DFT results

## ZrNb (Cmmm)
LDA results
density of states within about 0.2 eV of the Fermi level: 1.679 states/eV per atom
mean Fermi velocity: 4.363 10⁵ m/s

## NbTiC (P3m1)
PBE results
density of states within about 0.2 eV of the Fermi level: 1.019 states/eV per atom
mean Fermi velocity: 2.496 10⁵ m/s

## hexagonal close-packed iridium, (0001) in-plane biaxial strain of +2%, no out-of-plane cell relaxation
LAK results
density of states within about 0.2 eV of the Fermi level: 1.307 states/eV per atom
energy relative to the unstrained cell: 24.46 meV/atom
mean in-plane stress, positive in tension: 12.93 GPa

## VCoAg (Imm2), -1.5% biaxial strain in the (001) plane
PBE results
remark: doubtful
density of states within about 0.2 eV of the Fermi level: 1.148 states/eV per atom
mean Fermi velocity: 1.701 10⁵ m/s
energy relative to the unstrained cell: 3.751 meV/atom
mean in-plane stress, positive in tension: -2.216 GPa

## Ge2C3 (R3m), -0.75% biaxial strain in the (0001) plane
rev-vdW-DF2 results
density of states within about 0.2 eV of the Fermi level: 0.124 states/eV per atom
energy relative to the unstrained cell: 1.695 meV/atom
mean in-plane stress, positive in tension: -2.993 GPa

## PdPtTe2 (P-3m1)
r2SCAN results
density of states within about 0.2 eV of the Fermi level: 0.494 states/eV per atom
mean Fermi velocity: 5.713 10⁵ m/s

## ordered PtS₀.₅Te₀.₅, 2D slab, uniaxial strain εxx = +1%, x ∥ shortest lattice vector
PBEsol results
density of states within about 0.2 eV of the Fermi level: 0.557 states/eV per atom
energy relative to the unstrained cell: 0.247 meV/atom
uniaxial stress, positive in tension: 0.389 N/m

## PtSi (platinum silicide) (Pnma), pressurized to 12 GPa
PBEsol results
density of states within about 0.2 eV of the Fermi level: 0.222 states/eV per atom

## CoAu₂Ag (Pmm2)
PBE results
density of states within about 0.2 eV of the Fermi level: 0.976 states/eV per atom
mean Fermi velocity: 2.923 10⁵ m/s
spin polarisation near the Fermi level: -68.00 %
largest spin moment on one atom: 1.833 μB

## HfCrCSi (R3m), pressurized to 6 GPa
PBE results
density of states within about 0.2 eV of the Fermi level: 0.532 states/eV per atom
mean Fermi velocity: 2.343 10⁵ m/s

## Sc₂PCl (Fmmm), pressurized to 9 GPa
AM05 results
density of states within about 0.2 eV of the Fermi level: 0.598 states/eV per atom

## InPt₂ (Fd3̄m)
revPBE results
density of states within about 0.2 eV of the Fermi level: 0.785 states/eV per atom

## WVS3Se (P3m1), +3% uniaxial strain along [11-20], other dimensions held
PBE+D3(BJ) results
density of states within about 0.2 eV of the Fermi level: 0.241 states/eV per atom
spin polarisation near the Fermi level: -39.61 %
largest spin moment on one atom: 0.679 μB
energy relative to the unstrained cell: 9.492 meV/atom
uniaxial stress, positive in tension: 5.526 GPa

## BaAlGe (P6̄m2)
PBEsol+D3(BJ) results
density of states within about 0.2 eV of the Fermi level: 0.564 states/eV per atom
mean Fermi velocity: 4.327 10⁵ m/s
shear modulus (Hill average): 39.76 GPa
Young's modulus (Hill average): 95.09 GPa
elastic constant C11: 119.4 GPa
elastic constant C12: 34.76 GPa

## K₂AgGaH₆ (Fm3̄m), pressurized to 3 GPa
PBEsol results
density of states within about 0.2 eV of the Fermi level: 0.095 states/eV per atom

## CaPbNb₂O₆ (P4/mmm)
SCAN results
density of states within about 0.2 eV of the Fermi level: 0.333 states/eV per atom

## WN (tungsten mononitride) (P6₃mc)
PBE results
density of states within about 0.2 eV of the Fermi level: 0.667 states/eV per atom

## monoclinic Cr₃Se₄ (C2/m)
MS2 results
density of states within about 0.2 eV of the Fermi level: 0.262 states/eV per atom
spin polarisation near the Fermi level: 71.03 %
largest spin moment on one atom: 3.475 μB
observed: ordered moment 3 μB (for Cr, 4.2 K, Cr II site)

## ZrTa3Si4 (Pmm2)
PBEsol results
density of states within about 0.2 eV of the Fermi level: 0.461 states/eV per atom

## MoReS₄ (P6̄m2)
rev-vdW-DF2 results
density of states within about 0.2 eV of the Fermi level: 0.611 states/eV per atom

## GeSiCSn (Cm), pressurized to 10 GPa
r2SCAN results
density of states within about 0.2 eV of the Fermi level: 0.285 states/eV per atom

## beta-gallium telluride
PBE+D4 results
density of states within about 0.2 eV of the Fermi level: 0.018 states/eV per atom

## YCl (yttrium monochloride) (R3̄m)
PBE+D2 results
density of states within about 0.2 eV of the Fermi level: 1.599 states/eV per atom
mean Fermi velocity: 0.873 10⁵ m/s

## RhP4 (Immm), on the lattice of CoP4
r²SCAN+rVV10 results
density of states within about 0.2 eV of the Fermi level: 0.284 states/eV per atom

## PtNiSi (P6₃/mmc)
PBEsol results
density of states within about 0.2 eV of the Fermi level: 0.512 states/eV per atom

## Na₂CoGeO₄ (P3̄m1)
PBEsol results
density of states within about 0.2 eV of the Fermi level: 0.387 states/eV per atom

## MoP (molybdenum phosphide) (Pnma)
PBEsol results
density of states within about 0.2 eV of the Fermi level: 0.511 states/eV per atom

## TaP (P-6m2)
RPBE results
density of states within about 0.2 eV of the Fermi level: 0.150 states/eV per atom
mean Fermi velocity: 4.141 10⁵ m/s

## HfSnTe4, sheet
r2SCAN results
remark: doubtful
density of states within about 0.2 eV of the Fermi level: 0.264 states/eV per atom

## ReWS₄ (P6̄m2)
LDA (VWN) results
density of states within about 0.2 eV of the Fermi level: 0.579 states/eV per atom

## ScHfSi (P6₃/mmc)
PBE results
density of states within about 0.2 eV of the Fermi level: 1.027 states/eV per atom

## Cs₂LiInI₆ (P4/mmm)
PBE results
remark: doubtful
density of states within about 0.2 eV of the Fermi level: 0.139 states/eV per atom